Formula  System  Method  Remark  sum of the lowest formation energy and the long-range migration barrier, charge +1 [eV]
interstitial H in amorphous InGaZnO4 (cooled at 3 K/ps)  168-atom sample no. 6, Fermi level at the conduction band minimum, against ½H2  HSE06 (relaxed in HSE06)  a learned potential made the glass; the activation energy is too high, to judge by measurements  0.09